Calculated properties

[HSE06] Cs2Cu2HfTe4 (C222): average volume per atom = 35 Å^3/atom
[r2SCAN+D3(BJ)] C12H8Br2AuN4 (P-1), at 7.5 GPa (remark: doubtful: the average over energy may be far from the value at the Fermi level itself, and can even change the other way): DOS within ~0.4 eV of E_F = 0.103 states/eV per atom